DFT results

Within RPBE//rev-vdW-DF2, the reaction Ru(CH2CHCH2)2(cod)* → Ru(CH2CHCH2)(CH2CCH2)(cod)* + H* on Ru(0001) precovered with 7.5 O per nm² (1.59 nm² cell, cod: 1,5-cyclooctadiene) (remark: it binds differently on the clean surface) is found to have an energy of the transition state less that on the clean surface, both relative to the gas of -0.05 eV.